Simulation summary

Task: estimate the r²SCAN+rVV10 result for the reaction Si-CH3 + H2S → Si-SH + CH4 of one molecule with one Si-CH3 bond in hydrogenated amorphous silicon carbide (SiC:H) with 42% H (modelled as Si40C44H60) (at one 1.89 Å bond picked as typical, with the attacked Si bonded to 4 C, and the leaving C to 3 H and 1 Si at angles of 111°, 111° and 112° to the bond, before the molecule comes) (remark: the glass is a bond-switching model).
Answer: Bader charge of the attacked Si 2.72 e and Bader charge of the leaving C -0.70 e

Task: estimate the r²SCAN+rVV10 result for the reaction Si-F + H2S → Si-SH + HF of one molecule with one Si-F bond in FSG dielectric (SiOF) with [F] = 7 at.% (Si36F8O68) (at one 1.58 Å bond picked for a low transition state and for a low product, with the attacked Si bonded to 1 F and 3 O, and the leaving F to 1 Si, at the transition state) (remark: the glass is a bond-switching model).
Answer: Bader charge of the attacked Si 3.17 e, Bader charge of the leaving F -0.79 e, Bader charge of the molecule's S -0.41 e and Bader charge of the transferred H 0.43 e

Task: estimate the r²SCAN+rVV10 result for the reaction Si-CH3 + CH3OH → Si-OCH3 + CH4 of one molecule with one Si-CH3 bond in methylated silica glass (SiCOH) with three Si atoms per methyl group (simulation cell Si30C10O55H30) (transition state for one representative 1.84 Å Si–C bond, attacked Si coordinated by 3 O and 1 C, leaving C by 3 H and 1 Si at 109°, 111° and 112° to that bond) (remark: the glass is a bond-switching model).
Answer: Bader charge of the attacked Si 3.19 e, Bader charge of the leaving C -0.64 e, Bader charge of the molecule's O -1.31 e and Bader charge of the transferred H 0.55 e

Q: What does r²SCAN+rVV10 give for the reaction Si-O + H2 → Si-H + H-O of one molecule with one Si-O bond in amorphous SiOₓ with x = 1.75 (modelled as Si40O70) (at one 1.65 Å bond picked for a low transition state, with the attacked Si bonded to 3 O and 1 Si, and the leaving O to 2 Si at an angle of 135° to the bond, at the transition state) (remark: the glass is a bond-switching model)?
A: The Bader charge of the attacked Si is 2.48 e, the Bader charge of the leaving O is -1.54 e, the Bader charge of the molecule's attacking H is -0.58 e and the Bader charge of the transferred H is 0.55 e.